| Formula | Symmetry | Functional | Length of lattice vector a [angstrom] | Length of lattice vector c [angstrom] | ρ [g/cm^3] | ⟨dNN⟩ [angstrom] | Mean nearest-neighbour (NN) distance of indium for a coordination number of 10 [angstrom] |
|---|---|---|---|---|---|---|---|
| LaPd₄In₂ | I4/mmm | DFT-r2SCAN | 6.857 | 5.756 | 9.746 | 2.809 | 2.862 |